crystal, system, functional, remark, log10 of the zero-point-corrected forward rate per second (at 125 °C), log10 of the zero-point-corrected forward rate per second (at 400 °C)
Si₂Ge≡Ge• centre near the SiO₂/relaxed Si₀.₂₅Ge₀.₇₅(001) interface, "0.9 Å into the Si0.25Ge0.75 from interface 1, total charge 0, reaction: Ge-H + H2O → Ge-OH + H2", r2SCAN + transition-state theory with a kT/h prefactor, one path at one site in one model; an end point may not be fully relaxed; the reactants have a lower arrangement; not checked against measurements, -9.1, 0.1